DFT results

According to r2SCAN meta-GGA, the oxygen vacancy with an added fluorine atom near the interface of orthorhombic Hf0.5Zr0.5O2(100) deposited on amorphous SiO2 (0.7 Å from interface 1, on the orthorhombic Hf0.5Zr0.5O2 side) (remark: one site in one model; a lower state of another sort isn't counted; not checked against measurements) has a binding energy (positive if bound) relative to interstitial F 3.5 Å into the orthorhombic Hf0.5Zr0.5O2 (Fermi level at the VBM of orthorhombic Hf0.5Zr0.5O2) of 2.84 eV and a binding energy (positive if bound) relative to interstitial F 3.5 Å into the orthorhombic Hf0.5Zr0.5O2 (Fermi level at mid-gap of orthorhombic Hf0.5Zr0.5O2) of 2.84 eV.